Compound & Space group & Method & Result \\
\hline
trigonal TmCrTeO$_6$ & P$\bar{3}$1c, No. 163 & r²SCAN+U shifted to the HSE06 gap & refractive index at long wavelengths 1.94; electronic permittivity 3.77; refractive index at 589 nm 1.97; birefringence at long wavelengths 0.091; birefringence at 589 nm 0.100; Abbe number 41 \\
monoclinic Li$_2$Al$_2$CrSbO$_8$ & Cm, No. 8 & r²SCAN+U & electron density of states mass 0.68 m_e; effective density of conduction states at 300 K 1.4e+19 per cm³; distance to the next conduction band of its spin 0.28 eV; hole mass 6.0 m_e; hole density of states mass 12 m_e; effective density of valence states at 300 K 1e+21 per cm³ \\
monoclinic PbTcO$_4$I & C2/m, No. 12 & r²SCAN+rVV10 & nearest neighbours (Tc–O) 1.70 Å; nearest neighbours (Pb–O) 2.51 Å; nearest neighbours (Pb–I) 3.07 Å \\
rhombohedral SrAl$_2$O(BO$_3$)$_2$ & R32, No. 155 & r²SCAN & density 2.73 g/cm³ \\